Computed values

formula	system	method	remark	result
free-standing 2H-WSe<sub>2</sub> monolayer with Re at the Se site	-	r2SCAN+rVV10	such values missed their lab check	transition level above valence band (+1/0) -0.02 eV; transition level below conduction band (+1/0) 1.73 eV; transition level relative to the vacuum level (+1/0) -5.37 eV; transition level above valence band (0/-1) 1.54 eV; transition level below conduction band (0/-1) 0.16 eV; transition level relative to the vacuum level (0/-1) -3.80 eV
unsupported 3-cation-layer Hf<sub>0.5</sub>Zr<sub>0.5</sub>O<sub>2</sub> (-111) slab cleaved from the monoclinic P21/c phase	Hf and Zr in alternate planes, with 4 H2O taken up on each face per 44 Å² cell	r2SCAN+rVV10	not checked against measurements	surface stress along the cell's 6.73 Å edge (positive if tensile) 1.20 N/m; surface stress perpendicular to the cell's 6.73 Å edge (positive if tensile) 1.69 N/m; magnitude of the shear surface stress along the cell's 6.73 Å edge 0.11 N/m